DFT results

At the the mean of r²SCAN and BEEF-vdW level, O adsorbed on monolayer Pt on Ir(111) after exposure to 1000 L of O$_2$ at 350 K shows an adsorption energy of the last O atoms added of -0.636 eV and a mean E$_{ad}$ of atomic oxygen of -0.567 eV. According to BEEF-vdW (VASP), atomic oxygen on the Mo(110) surface following a 30 L O$_2$ exposure at 300 K has an adsorption energy of the last O atoms added of -3.06 eV and a mean E$_{ad}$ of atomic oxygen of -3.62 eV. According to BEEF-vdW (VASP, hop ceiling: 10), atomic oxygen on the W(110) surface following a 2 L O$_2$ exposure at 450 K has an adsorption energy of the last O atoms added of -3.92 eV and a mean E$_{ad}$ of atomic oxygen of -3.96 eV. According to PET-MAD (a learned potential), atomic oxygen on the Ru(0001) surface following a 8 L O$_2$ exposure at 400 K has an adsorption energy of the last O atoms added of -2.78 eV and a mean E$_{ad}$ of atomic oxygen of -3.30 eV.